Computed values

Crystal	Space group	experiment	Functional	E_form [eV atom⁻¹]
cubic MgVIr₂ intermetallic	Fm3̄m	-	GGA-PBE	-0.39
Li3Mn2As2	P4mm	-	r²SCAN	-0.57
cubic Lu₃S₄ (lutetium sulfide)	I4̄3d	-	GGA-PBE	-1.84
monoclinic RbAuO₂ (rubidium gold oxide)	C2/c	-	r2SCANh	-0.84
rhombohedral NdTa₃S₆ (neodymium tantalum sulfide)	R32	-	GGA-PBE	-1.39
fluorite CdF2	Fm-3m	formation enthalpy = -164.9 kcal/mol, or -2.384 eV/atom (298 K)	r2SCAN+rVV10	-2.53
monoclinic Li₂CuF₄ (lithium copper fluoride)	P2/c	-	r²SCAN	-2.53
rhombohedral Tl₃SbS₃	R3m	-	r²SCAN	-0.43
monoclinic BaCdSn intermetallic	C2/m	-	r²SCAN	-0.63
tetragonal RaThBr₆ (radium thorium bromide)	P4₂/mcm	-	r2SCAN+rVV10	-2.08
orthorhombic Ni₃MoO₄(TeO₃)₂	P2₁2₁2₁	-	r2SCAN+U	-1.43
tetragonal V₅C₄ (vanadium carbide)	I4/m	-	r²SCAN	-0.62
monoclinic Rb₂AgVCl₆ (rubidium silver vanadium chloride)	C2/m	-	r2SCAN+rVV10	-1.77
B2 YTl	-	-	r²SCAN	-0.46
Lu3TaO7	C2221	-	r2SCANh	-3.69
cubic Mn₃AlN (manganese aluminum nitride)	Pm3̄m	-	r²SCAN	-0.42
orthorhombic ordered FeSb₀.₅As₀.₅	Pmmn	-	r²SCAN	0.03
orthorhombic Cr₂O₃F	Amm2	-	r2SCAN+U	-2.37
monoclinic Mn₂F₅ (manganese fluoride)	C2/c	-	PBE+U	-2.81
orthorhombic FeNiB₂ (iron nickel boride)	Amm2	-	r²SCAN	-0.26
orthorhombic NiCoPt₂O₆ (nickel cobalt platinum oxide)	Cmmm	-	HSE	-0.91
triclinic HS₂Br₃	P1	-	rev-vdW-DF2	-0.01
orthorhombic YNi₂Zn intermetallic	Pmma	-	r²SCAN	-0.40
trigonal Ti₃Co₄Si₃ (titanium cobalt silicide)	P3m1	-	r²SCAN	-0.68
rhombohedral Zn₃Cr₃O₈ (zinc chromium oxide)	R3̄m	-	r2SCAN+U	-2.05
TiNi2B2	I4/mmm	-	r²SCAN	-0.61
KNaTi2O5	Cm	-	r²SCAN	-2.88
orthorhombic NHS₂F₆	Imm2	-	rev-vdW-DF2	-1.25
cubic ordered Ta₀.₇₅Nb₀.₂₅C	Pm3̄m	-	r²SCAN	-0.68
triclinic Tm₂SeS₂	P1	-	r²SCAN	-2.30
monoclinic YSc₃O₆ (yttrium scandium oxide)	C2/c	-	GGA-PBE	-3.44
orthorhombic CaCoRh₂B₂ (calcium cobalt rhodium boride)	Cmmm	-	r²SCAN	-0.53